First-principles data

crystal; system; method; remark; interatomic potential energy U(r) at r = 0.4 Å [eV]; interatomic potential energy U(r) at r = 0.45 Å [eV]; interatomic potential energy U(r) at r = 0.5 Å [eV]; interatomic potential energy U(r) at r = 0.6 Å [eV]; interatomic potential energy U(r) at r = 0.7 Å [eV]; interatomic potential energy U(r) at r = 0.8 Å [eV]
Mo + Bi system (two neutral atoms in free space); lowest electronic state found, relative to the separate atoms; scalar-relativistic PBE0; not checked against measurements; 7922.8; 5541.8; 3985.9; 2214.7; 1293.4; 770.6